Computed values

a shorted capacitor of polar (Pca21) ZrO2 (001) between W(110) electrodes, 8 cation planes thick, bcc W strained to fit the film, abrupt single-domain model, polarization counted from cubic fluorite, with 1/2 O removed for each outermost cation at its top interface, polarized toward the top interface, at the interface that the polarization points toward | r2SCAN+rVV10 (remark: not checked against measurements; the film reconstructed here) | surface density of contacts between the film's O and the electrode's W 3.8 per nm² | smallest interatomic separation between film-side O and electrode-side W 2.03 angstrom | average O(film)–W(electrode) bond length 2.08 angstrom | surface density of contacts between the film's Zr and the electrode's W 30.0 per nm² | smallest interatomic separation between film-side Zr and electrode-side W 2.74 angstrom | average Zr(film)–W(electrode) bond length 3.24 angstrom
MgO, Ti at the Mg position neighboring a H interstitial (Ti_Mg–H_i), charge -1, C3v symmetry, local vibrational mode: the highest of 2 | DFT-r2SCAN | harmonic wavenumber 1978 cm^-1 | harmonic wavenumber with deuterium substituted for the hydrogen atom of the defect 1413 cm^-1
rutile TiO2, Tc at the Ti position (Tc_Ti), charge -1, spin 1, about D2h symmetry, nucleus: O with 2 Ti at 1.94 to 1.95 Å and 1 Tc at 2.00 Å, 2.0 Å from the atom with the most spin, mean of 2 alike | DD-PBE0 on HSE06 geometries | ¹⁷O A_iso 3.15 MHz | electron–nuclear dipolar coupling constant T for ¹⁷O (A∥ = A_iso + 2T) 1.88 MHz | nuclear quadrupole coupling constant of ¹⁷O -2.34 MHz | Voronoi spin population of the atom 0.067 electrons
amorphous ternary oxide containing gallium and zinc in a mole ratio of 5 to 1, O atom (neighbours Ga at 1.81 Å (which has 4 O), Ga at 1.93 Å (5 O), Zn at 1.97 Å (4 O); 2.85 Å from the defect) at an O vacancy (charge +2; the missing O was bonded to 2 Ga and 1 Zn; nearest metals Ga at 1.6 Å, Ga at 2.4 Å, Zn at 2.8 Å, Ga at 3.4 Å and Ga at 3.6 Å) | r2SCAN with half a core hole (remark: such values missed their lab check; a learned potential made the glass) | shift in the O K-edge absorption threshold with respect to the same atom without the defect 0.13 eV | change in oxygen K-edge X-ray absorption centroid energy from that of the same atom without the defect -0.11 eV
Ru_2 on Si(100)-(2×1) fully terminated by Cl at one Cl per dimer atom, putative ground state, reactive adsorption included | DFT-PBEsol (remark: the same calculation in r2SCAN+rVV10 missed its lab check; an atom lies within the surface; the lowest form lies wholly beneath the top layer; it reacts with the surface, and a lower structure may well be missing) | energy gain per atom on clustering of isolated adatoms (positive if clustering is favorable) 0.49 eV | ΔE per atom relative to bulk metal 0.92 eV | Eb/n relative to isolated gas-phase atoms (positive = bound) 6.84 eV
uncovered (110) surface of GeO2 with the rutile structure, ordered monolayer of the amine C12H27N (R-NH2 → RNH2*, R = dodecyl), areal density 4.2 nm⁻², 3-molecule supercell | BEEF-vdW on rev-vdW-DF2 geometries (remark: not checked against measurements; sensitive to the slab's thickness; not every molecule is bonded to the surface) | monolayer formation energy per molecule from the uncoated substrate and the vapor (negative values favorable) -1.85 eV
4H-SiC:Be (P63mc, [Be] = 3.0×10²¹ cm⁻³, 6.25% of C sites), charge-neutral periodic doping, quasicubic site bonded to 4 silicon atoms, cell fixed to the undoped r2SCAN lattice, dopant site symmetry 3m, no spin-orbit interaction | LAK on r2SCAN geometries (remark: not checked against measurements; another form is close in energy, and other methods may prefer it; the valence band edge is ill-defined) | calculated mean energy of the third-lowest minority-spin impurity band in the gap (above the valence band edge) 1.60 eV | calculated bottom of the third-lowest minority-spin impurity band in the gap (above the valence band edge) 0.85 eV | calculated top of the third-lowest minority-spin impurity band in the gap (above the valence band edge) 2.33 eV | filling of the third-lowest minority-spin impurity band in the gap 6.0 % | share on Be of the third-lowest minority-spin impurity band in the gap 30 % | share on Be's neighbors of the third-lowest minority-spin impurity band in the gap 37 %
an O vacancy near the interface of HfO2 on Ge(001), 0.2 Å into the amorphous HfO2 from interface 2, the lower (001) face of Ge against HfO2, at a site bonded to 2 Ge + 1 Hf | DFT-HSE06 (remark: one site in one model; includes a wider rearrangement of the stack; the carrier is trapped on other atoms nearby; a lower structure may be missing; this method missed its lab check) | disproportionation energy U_eff for 2 D^q → D^(q+1) + D^(q−1), q = +1 -0.73 eV
the reaction O2* → 2 O* on Al/Cu-terminated θ-CuAl2(101) | rev-vdW-DF2 (remark: not checked against measurements) | reaction energy relative to isolated adsorbed species, without coadsorbate interactions -5.11 eV
zinc-blende Si0.5Ge0.5 in F-43m, No. 216, vanadium interstitial, an ordered alloy, charge +1, spin 2, about Td symmetry, nucleus: V with 4 Si at 2.51 Å and 6 Ge at 2.80 to 2.82 Å, part of the defect and with the most spin | PBEsol on HSE06 geometries (remark: the ground state is unsure; not a gapped ground state in this method) | Voronoi spin population of the atom 2.213 electrons
Re at the W(001)/TiN(001) coincidence interface, most compressed W site, solute density 1/0.80 nm⁻², coincidence cell 8:9, twist 45°, ε(TiN) = -0.2%, -0.2% | DFT-r2SCAN (remark: not checked against measurements; an idealized interface, with no sites tried inside the TiN) | segregation energy ΔE_seg from a bulk W substitutional site (negative if bound) -0.45 eV
m-HfO2, N at the O position neighboring Sr at the Hf position (N_O–Sr_Hf), most favourable atomic arrangement for each defect charge | DFT-HSE06 (remark: the supercell may bias an open shell's anisotropy; not checked against measurements) | shift of the defect formation energy on -1.5% hydrostatic volume change, q = +2, Fermi level pinned at the valence band maximum 232 meV | shift of the defect formation energy on +1.5% hydrostatic volume change, q = +2, Fermi level pinned at the valence band maximum -260 meV | change in defect formation energy at -2% biaxial strain in the (001) plane for charge state +2, with the Fermi level at the VBM 300 meV | change in defect formation energy at +2% biaxial strain in the (001) plane for charge state +2, with the Fermi level at the VBM -469 meV | formation energy change ΔE_form at the VBM for defect charge +2 (uniaxial stress ∥ [100], -1% strain) 23 meV | formation energy change ΔE_form at the VBM for defect charge +2 (uniaxial stress ∥ [100], +1% strain) -37 meV